First-principles data

At the HSE06-D3(BJ) level, the band of the symmetric N-H stretch of NH2 bonded to Si (4 modes per cell) at the reacting site after the step N-H* + HfCl4 → N-HfCl3* + HCl on (101) surface of α-cristobalite SiO2 with 4.9 NH2 groups per nm² (lateral cell size 1.6 nm²) (remark: not checked against measurements; one of several forms of this termination; the product may have lower forms) shows a per-cell infrared absorption intensity for light polarized normal to the surface of 25 km/mol.

At the GGA-PBEsol level, the band of the twist of BH2 bonded to two Ge (one mode per cell) at the reacting site after the step BH3(g) + H* → BH2* + H2(g) (at a surface Ge atom next to Ge) on Si(001)-2x1 with a chemisorbed H layer (lateral cell size 2.4 nm²) (remark: not checked against measurements; the product may have lower forms; rough, from few k-points) shows an I_IR per cell (in-plane, x + y) of 14 km/mol.

At the r2SCAN+rVV10 level, the band of the N-H stretch of weakly hydrogen-bonded NH bonded to two Si (one mode per cell) at the reacting site after the step N-H* + SiH3(NiPr2) → N-SiH3* + HNiPr2 on β-Si3N4(0001) with 6.0 NH2 and 6.0 NH per nm² (1.5 nm² cell) (remark: not checked against measurements; the product may have lower forms) shows a per-cell infrared absorption intensity for light polarized normal to the surface of 10 km/mol.

According to GGA-PBEsol, the band of the skeletal bend at C bonded to C and two O (mixed with the skeletal bend at Hf bonded to seven O; symmetric C-F stretch of CF bonded to C and two F; the higher in wavenumber of 2 such; one mode per cell) at the reacting site after the step OH* + CF3COOH → O2CCF3* + H2O on hydroxylated monoclinic HfO2(-111), with 2.3 terminal OH and 2.3 bridging OH per nm² (1.3 nm² cell) (remark: not checked against measurements; the product may have lower forms) has a per-cell infrared absorption intensity for light polarized normal to the surface of 13 km/mol.

At the GGA-PBEsol level, the band of the bend of SiH bonded to two Cl and Ge (the higher in wavenumber of 2 such; one mode per cell) at the reacting site after the step SiH2Cl2(g) → SiHCl2* + H* (at two bonded surface atoms (bare Ge and bare Ge)) on Ge(110) surface with all other sites capped by H (lateral cell size 1.4 nm²) (remark: not checked against measurements; the product may have lower forms) shows a per-cell infrared absorption intensity for light polarized normal to the surface of 0.0 km/mol.

According to GGA-PBEsol, the band of the rock of CH3 bonded to O (2 modes per cell) at the reacting site after the step O-H* + Hf(MeCp)2Me(OMe) → O-Hf(MeCp)2(OMe)* + CH4 on hydroxyl-covered (0001) face of alpha-Al2O3 with 15.3 bridged OH groups/nm² (lateral cell size 1.4 nm²) (remark: not checked against measurements; the product may have lower forms) has a per-cell infrared absorption intensity for light polarized normal to the surface of 27 km/mol.

According to rev-vdW-DF2, the band of the Si-H stretch of SiH bonded to two C and Si (one mode per cell) at the reacting site before the step C2H2(g) → C2H2* (at the two atoms of one dimer (bare Si and bare Si)) on otherwise H-covered 3C-SiC(001)-2×1 (lateral cell size 1.5 nm²) (remark: not checked against measurements) has a per-cell infrared absorption intensity for light polarized normal to the surface of 6.8 km/mol.

At the GGA-PBEsol level, the band of the N-H stretch of weakly hydrogen-bonded NH bonded to three Al (6 modes per cell) on AlN(10-10) with 1 ML NH2 atop surface Al and 1 ML H atop surface N (one per site) (lateral cell size 0.9 nm²) (remark: not checked against measurements) shows a per-cell infrared absorption intensity for light polarized normal to the surface of 140 km/mol.